crystal & symmetry & system & method & remark & result \\
\hline
Y$_3$Cu$_4$Ge$_4$ & Immm & - & r2SCAN & doubtful: the average over energy may be far from the value at the Fermi level itself, and can even change the other way & density of states N(E) averaged over approximately E$_F$ ± 0.4 eV 0.218 states/eV per atom \\
C4H16B5NO11 & P1 & +1.5% biaxial strain in the (001) plane & r²SCAN+rVV10 & doubtful: the cell isn't fully relaxed & hole effective mass m$_h$* harmonically averaged over directions 8.614 mₑ; mean in-plane stress (negative in compression) 0.453 GPa \\